Simulation summary

Within r2SCAN, Mg2AgAu4Al [R-3m] is found to have a ħω_p of 7.49 eV, an RMS Fermi velocity of 12.2 ×10⁵ m/s, a λ × ρ_0 of 11.0 ×10⁻¹⁶ Ω m², a minimum plasma energy ħω_p of 6.91 eV, a maximum plasma energy ħω_p of 7.77 eV and a ρ_0λ along the best axis of 10.4 ×10⁻¹⁶ Ω m². Within r2SCAN, ordered Sr0.75Ca0.25Mg [P4/mmm] is found to have a ħω_p of 4.49 eV, an RMS Fermi velocity of 5.67 ×10⁵ m/s, a λ × ρ_0 of 15.1 ×10⁻¹⁶ Ω m², a minimum plasma energy ħω_p of 4.39 eV, a maximum plasma energy ħω_p of 4.55 eV and a ρ_0λ along the best axis of 14.9 ×10⁻¹⁶ Ω m².